HfTi2Rh2NiAl3 (Amm2, #38) by r2SCAN+rVV10 → average DOS within approximately ±0.2 eV of the Fermi level 0.352 states/eV per atom